the RuAl(110) surface carrying 12.0 adsorbed chlorine atoms per nm², with no adsorbates beforehand (1.00 nm² cell) was studied in rev-vdW-DF2//r²SCAN+rVV10 (remark: a rebuilt layer, which a real surface needn't reach; r2SCAN+rVV10 missed its lab check on level shifts; r2SCAN+rVV10's magnetism here may be an artefact), where its electron work function equals 5.42 eV and its ΔΦ relative to the unmodified surface equals 0.49 eV.

A freestanding NW (wire axis ∥ [0001], D = 1.34 nm) of TaN (tantalum nitride) (P-6m2, #187) (38 atoms per repeat, as Ta19N19) was studied in PBEsol on rescaled r²SCAN geometries (remark: this method missed its lab check on elements' work functions), where its Φ equals 4.84 eV.

A self-supporting film (orientation (111), thickness 1.19 nm) of Ag (silver) (Fm-3m, #225) (5 atomic layers, with 6.9 F atoms/nm² adsorbed in an ordered layer on the top face) was studied in RPBE on rescaled r²SCAN geometries (remark: this method missed its lab check on elements' work functions), where its WF (avg. of top and bottom faces) equals 5.36 eV.

A freestanding NW (wire axis ∥ [111], D = 0.87 nm) of RuSi (ruthenium monosilicide) (Pm-3m, #221) (24 atoms per repeat, as Ru12Si12) was studied in PBEsol on rescaled r²SCAN geometries (remark: this method missed its lab check on elements' work functions), where its Φ equals 4.68 eV.

Within rev-vdW-DF2, a layer of adsorbed C5H7O2 on a Pt(111) slab (1.69 nm² cell, acac: acetylacetonate) is found to have a surface work function at 2.4 adsorbates/nm² of 3.99 eV, an average Bader charge per adsorbate at a coverage of 2.4 nm⁻² of -0.42 e, a surface work function at 3.0 adsorbates/nm² of 3.83 eV, an average Bader charge per adsorbate at a coverage of 3.0 nm⁻² of -0.24 e, a surface work function at 3.5 adsorbates/nm² of 4.37 eV and an average Bader charge per adsorbate at a coverage of 3.5 nm⁻² of -0.21 e.

Within PBEsol on rescaled r²SCAN geometries, a free-standing 0.72 nm thick (100) film of Ta2Si (I4/mcm) (7 atomic layers, both faces Si-terminated) (remark: this method missed its lab check on elements' work functions) is found to have a Φ of 4.64 eV.

Within r2SCAN, a freestanding NW (wire axis ∥ [100], D = 1.5 nm) of Al3Os2 (I4/mmm, #139) (40 atoms per repeat, as Al24Os16) (remark: this method missed its lab check on elements' work functions; magnetic here, unlike the bulk, perhaps spuriously) is found to have a Φ of 4.19 eV.

A free-standing 2.05 nm diameter [100] nanowire of Nb (Im-3m) (60 atoms per repeat) was studied in RPBE on rescaled r²SCAN geometries (remark: this method missed its lab check on elements' work functions), where its Φ equals 3.82 eV.

Within RPBE//r²SCAN+rVV10, N-covered (5.1 per nm²) rearranged C54-TiSi2(001), starting from the bare surface (1.57 nm² cell) (remark: a rebuilt layer, which a real surface needn't reach) is found to have an electron work function of 4.31 eV and a ΔΦ relative to the unmodified surface of 0.01 eV.

Within RPBE on rescaled r²SCAN geometries, a self-supporting film (orientation (110), thickness 0.64 nm) of AlOs (Pm-3m, #221) (3 atomic layers) (remark: this method missed its lab check on elements' work functions) is found to have a Φ of 4.71 eV.

A free-standing 0.76 nm diameter [110] nanowire of PtAl2 (Fm-3m) (11 atoms per repeat, as Al7Pt4) was studied in RPBE on rescaled r²SCAN geometries (remark: this method missed its lab check on elements' work functions; run without spin, though it may be magnetic), where its Φ equals 4.12 eV.

Cl/Rh(111) with 16.1 Cl atoms nm⁻² adsorbed on the originally clean surface (0.75 nm² cell) was studied in r²SCAN+rVV10 (remark: a rebuilt layer, which a real surface needn't reach; r2SCAN+rVV10's magnetism here may be an artefact; this method missed its lab check on level shifts), where its electron work function equals 7.22 eV and its ΔΦ relative to the unmodified surface equals 1.98 eV.

Within rev-vdW-DF2, 1,3-CHD/Ir(100) (1.86 nm² cell, chd: 1,3-cyclohexadiene) is found to have a surface work function at 0.5 adsorbates/nm² of 5.22 eV, an average Bader charge per adsorbate at a coverage of 0.5 nm⁻² of -0.11 e, a surface work function at 1.1 adsorbates/nm² of 4.79 eV, an average Bader charge per adsorbate at a coverage of 1.1 nm⁻² of -0.17 e, a surface work function at 1.6 adsorbates/nm² of 4.48 eV and an average Bader charge per adsorbate at a coverage of 1.6 nm⁻² of -0.22 e.

Within r2SCAN, a free-standing 1.28 nm thick (0001) film of WC (P-6m2) (9 atomic layers, both faces W-terminated, with 6.8 Cl atoms/nm² adsorbed in an ordered layer on the top face) (remark: this method missed its lab check on elements' work functions) is found to have a WF (avg. of top and bottom faces) of 4.27 eV.